Simulation summary

- hexagonal gallium mononitride, Be incorporated on the Ga sublattice adjacent to Ca incorporated on the Ga sublattice, net spin 1 μB at charge -1 and 0 μB at charge -2: HISS (remark: the pair isn't bound at some charges; this method missed its lab check) transition level above valence band (-1/-2) 1.80 eV, transition level below conduction band (-1/-2) 2.26 eV
- cubic ordered Ga0.75Al0.25P (P-43m), Re incorporated on the Al sublattice, an ordered alloy: DD-RSH-CAM (remark: spin-orbit coupling matters here, and is left out; less sure for a partly filled d or f shell) transition level above valence band (+1/0) 0.61 eV, transition level below conduction band (+1/0) 1.77 eV, transition level above valence band (0/-1) 1.98 eV, transition level below conduction band (0/-1) 0.40 eV
- m-hafnium dioxide, C incorporated on the O sublattice adjacent to Sc incorporated on the Hf sublattice, in its lowest form at each charge: r²SCAN (remark: its two charges lie on unlike sites or axes; not checked against measurements) transition level above valence band (+3/+2) 1.87 eV, pressure coefficient of the transition level's height above the valence band (+3/+2) -38 meV/GPa, pressure coefficient of the transition level's depth below the conduction band (+3/+2) 44 meV/GPa
- α-As2Te3 (C2/m), K on As's site, on the 4i site with 3 Te neighbours at a mean 2.67 Å: r2SCAN+rVV10 with HSE06 band edges (remark: a lower state may be missing; not converged with the cell's size; spin-orbit coupling matters here, and is left out; this method missed its lab check) transition level above valence band (0/-2) 0.22 eV, transition level below conduction band (0/-2) 0.54 eV
- InGaZnO4 (P2/m), N on O's site next to Sn on Ga's site, with its cations ordered, on the O site with 2 Ga + 2 Zn neighbours at a mean 2.03 Å, net spin 1 μB at charge +3 and 0 μB at charge +2: HSE06 (remark: one charge is never the lowest (negative U); the pair isn't bound at some charges) transition level above valence band (+3/+2) 0.58 eV, transition level below conduction band (+3/+2) 2.44 eV
- Dy2O3 (Ia-3), interstitial Pd: r2SCAN with HSE06 band edges (remark: a lower state may be missing; less sure for a partly filled d or f shell; the host's gap may be too narrow) transition level above valence band (+2/+1) 2.15 eV, transition level below conduction band (+2/+1) 3.30 eV, transition level above valence band (+1/0) 2.85 eV, transition level below conduction band (+1/0) 2.60 eV, transition level above valence band (0/-2) 4.66 eV, transition level below conduction band (0/-2) 0.79 eV
- diamond-cubic germanium, Al–vacancy pair, in its lowest form at each charge: DD-r2SCAN transition level above valence band (-2/-3) 0.36 eV, pressure coefficient of the transition level's height above the valence band (-2/-3) 11 meV/GPa, pressure coefficient of the transition level's depth below the conduction band (-2/-3) 38 meV/GPa
- α-SnO (P4/nmm), W on Sn's site: DD-RSH-CAM (remark: an unsure finite-size correction; spin-orbit coupling matters here, and is left out; less sure for a partly filled d or f shell; the host's gap may be too wide; this method missed its lab check) transition level above valence band (+2/+1) 0.44 eV
- alpha-aluminium oxide, La incorporated on the Al sublattice adjacent to Y incorporated on the Al sublattice, in its lowest form at each charge: DD-r2SCAN (remark: not checked against measurements) transition level above valence band (+1/0) 1.93 eV, pressure coefficient of the transition level's height above the valence band (+1/0) 3 meV/GPa, pressure coefficient of the transition level's depth below the conduction band (+1/0) 47 meV/GPa
- Si2CN4 (Aea2), Sc on Si's site: DD-RSH-CAM (remark: less sure for a partly filled d or f shell; this method missed its lab check) transition level above valence band (0/-1) 1.58 eV, transition level below conduction band (0/-1) 5.88 eV
- Y adatom defect in free-standing monolayer InSe: HSE06 (remark: the same atoms are lower as another defect; a charge is only barely stable; such values missed their lab check) transition level above valence band (0/-1) 2.12 eV, transition level below conduction band (0/-1) 0.15 eV, transition level relative to the vacuum level (0/-1) -4.31 eV
- Mg3CdTe4 (P-43m), interstitial Mo, an ordered alloy: DD-RSH-CAM (remark: a lower state may be missing; spin-orbit coupling matters here, and is left out; less sure for a partly filled d or f shell; the guest may have taken a host atom's site; this method missed its lab check) transition level above valence band (0/-1) 3.00 eV, transition level below conduction band (0/-1) 0.35 eV
- cubic ordered In0.25Al0.75P (P-43m), Cr incorporated on the Al sublattice, an ordered alloy: HSE06 (remark: less sure for a partly filled d or f shell; the host's gap may be too narrow; this method missed its lab check) transition level above valence band (+1/0) 0.28 eV, transition level below conduction band (+1/0) 2.12 eV, transition level above valence band (0/-1) 1.27 eV, transition level below conduction band (0/-1) 1.13 eV
- wurtzite AlN (P63mc), interstitial Al, net spin 0 μB at charge +3 and 1 μB at charge +2, in a metastable form at charge +2: HSE06 (remark: one charge is never the lowest (negative U)) transition level above valence band (+3/+2) 3.82 eV, transition level below conduction band (+3/+2) 1.78 eV
- an extra Ni atom in amorphous Ta3N5, mean over cells' lowest sites: r²SCAN (remark: not checked against measurements; a learned potential made the glass; charge or spin leaves the guest in some cells; an electronic state is unsure) transition level above valence band (+1/0) 1.23 eV
- 4H-carborundum, Mg incorporated on the Si sublattice adjacent to vanadium incorporated on the Si sublattice, in its lowest form at each charge: HSE06 (remark: its two charges lie on unlike sites or axes; not checked against measurements) transition level above valence band (-1/-2) 2.03 eV, pressure coefficient of the transition level's height above the valence band (-1/-2) 15 meV/GPa, pressure coefficient of the transition level's depth below the conduction band (-1/-2) -12 meV/GPa